Calculated properties

Crystal & Space group & Functional & Remark & ΔE_mix vs. I4/m Ba2CaWO6 and I4/m Sr2CaWO6 [meV per atom] \\
\hline
BaSrCaWO6 & I-4 & GGA-PBEsol & doubtful: the cell and its end members may not have kept one structure & 3.392 \\